Simulation summary

HSE06@PBE predicts that a sheet of ZrPtSe4 has an ionisation energy of 5.30 eV.